Computed values

HSE06 hybrid DFT gives orthorhombic ScZnGaAl (space group Pmmm) a formation energy per atom of -0.5 eV/atom. PET-OMAD-S (machine-learned potential) predicts that cubic Cd4LaY (space group F-43m) has a formation energy per atom of -0.3 eV/atom. In experiments on KCN (Fm-3m), the formation enthalpy is -113 kJ/mol (298 K). DFT-LDA predicts that monoclinic KCN (potassium cyanide) (space group Cc) has a formation energy per atom of -0.2 eV/atom. rev-vdW-DF2 gives Pt7Zn (space group Fm-3m) a formation energy per atom of -0.2 eV/atom. rSCAN predicts that orthorhombic Al4AsSb3 (space group Pmm2) (remark: doubtful: it includes the strain energy of another functional's geometry) has a formation energy per atom of -0.4 eV/atom. MACE-MPA-0 (machine-learned potential) gives tetragonal Ti4CoSi (space group I422) a formation energy per atom of -0.5 eV/atom. r2SCAN meta-GGA predicts that monoclinic CaBiTe3 (space group C2/m) has a formation energy per atom of -0.7 eV/atom. DFT (PBEsol) predicts that tetragonal HgGa2SnAs4 (space group I-42m) has a formation energy per atom of -0.1 eV/atom. r2SCAN meta-GGA gives orthorhombic Zr5Ir (space group Cmmm) a formation energy per atom of -0.3 eV/atom. MACE-MPA-0 (machine-learned potential) gives trigonal NbTi2C2N (space group P3m1) a formation energy per atom of -1.0 eV/atom. rSCAN gives ScPtCoIn (space group F-43m) (remark: doubtful: it includes the strain energy of another functional's geometry) a formation energy per atom of -0.7 eV/atom. r2SCAN meta-GGA predicts that orthorhombic TaWRu (space group Amm2) has a formation energy per atom of -0.1 eV/atom. SCAN+rVV10 gives rhombohedral Pb3SnSe3Te (space group R3m) (remark: doubtful: it includes the strain energy of another functional's geometry) a formation energy per atom of -0.5 eV/atom. DFT (PBEsol) predicts that trigonal Al3As2Sb (space group P3m1) has a formation energy per atom of -0.3 eV/atom. DFT-LDA predicts that cubic MgRhPdZn (space group F-43m) has a formation energy per atom of -0.6 eV/atom. r2SCAN+D3(BJ) gives B2S2Te9 (space group C2) a formation energy per atom of 0.2 eV/atom. HSE06 hybrid DFT gives InGaPSb (space group R3m) a formation energy per atom of -0.2 eV/atom. DFT (PBEsol) predicts that tetragonal CaPt3Ga4 (space group P4/mmm) has a formation energy per atom of -0.7 eV/atom. RPA@r2SCAN predicts that orthorhombic BiSc2AlN4 (space group Pmmm) has a formation energy per atom of -1.0 eV/atom. MS2 gives trigonal LiRhSe2 (space group P-3m1) a formation energy per atom of -0.8 eV/atom. PET-OMat-S (machine-learned potential) predicts that Al3BP3As (space group Pmm2) has a formation energy per atom of -0.4 eV/atom. r2SCAN meta-GGA predicts that tetragonal BaTiN2 (space group I-42d) has a formation energy per atom of -1.5 eV/atom. HSE06 hybrid DFT gives orthorhombic LaYPtGe (space group Amm2) a formation energy per atom of -1.1 eV/atom. PET-OMat-S (machine-learned potential) predicts that cubic TaRhRuCu (space group F-43m) has a formation energy per atom of -0.2 eV/atom. DFT (PBEsol) gives BaPt3 (space group R-3m) a formation energy per atom of -0.6 eV/atom. MS0 gives trigonal HfTi2C3 (space group P3m1) a formation energy per atom of -0.2 eV/atom. HSE06 hybrid DFT gives tetragonal NiTa (space group P4/nmm) a formation energy per atom of -0.3 eV/atom. DFT-LDA predicts that Mo3HfS7Te (space group P3m1) has a formation energy per atom of -1.2 eV/atom. MACE-MPA-0 (machine-learned potential) predicts that cubic Mg2LiAg (space group Fm-3m) has a formation energy per atom of -0.2 eV/atom. DFT-LDA predicts that rhombohedral TaNTe (space group R-3m) (remark: doubtful: it includes the strain energy of another functional's geometry) has a formation energy per atom of -0.9 eV/atom. r2SCAN meta-GGA gives cubic Sc2CdIn (space group Fm-3m) a formation energy per atom of -0.5 eV/atom. SOGGA predicts that tetragonal RhPdZnAl (space group P4mm) has a formation energy per atom of -0.8 eV/atom.